At the level of a mean-field microkinetic model on optB88-vdW//rev-vdW-DF2 (worse than guessing on published processes), the Mo5Si3 film grown by thermal ALD from successive Mo(C6H6)2, SiHCl3 and H2 exposures, in that order, on Si-terminated Mo5Si3(110) (doses: 10 Pa for 2 s then 100 Pa for 10 s then 100 Pa for 10 s, with 5 s purges) (remark: this model missed its lab check; the model has no sink for the precursor's carbon, so any that stays limits growth; some by-products' volatility is assumed; no growth of Mo5Si3; that may be false, as this functional puts deposition too far uphill; the lack of growth may be false, as a ligand can't leave in the model) shows a net Mo deposition per ALD cycle at 100 °C of 0.00 atoms/nm², a net Si deposition per ALD cycle at 100 °C of 0.00 atoms/nm², a net Mo deposition per ALD cycle at 200 °C of 0.00 atoms/nm², a net Si deposition per ALD cycle at 200 °C of 0.00 atoms/nm², a net Mo deposition per ALD cycle at 300 °C of 0.00 atoms/nm² and a net Si deposition per ALD cycle at 300 °C of 0.00 atoms/nm².
At the level of a mean-field microkinetic model on rev-vdW-DF2 (worse than guessing on published processes), thermal ALD MoSi2 from MoO2Cl2 + SiH4 + H2 (in that order) on Mo/Si-terminated tetragonal MoSi2(110) (doses: 10 Pa for 2 s then 100 Pa for 10 s then 100 Pa for 10 s, with 5 s purges) (remark: this model missed its lab check; no growth of MoSi2, with solid SiO2 favoured; that may be false, as this functional puts deposition too far uphill) shows a net Mo deposition per ALD cycle at 100 °C of 0.00 atoms/nm², a net Si deposition per ALD cycle at 100 °C of 0.00 atoms/nm², a net Mo deposition per ALD cycle at 200 °C of 0.090 atoms/nm² and a net Si deposition per ALD cycle at 200 °C of 0.18 atoms/nm².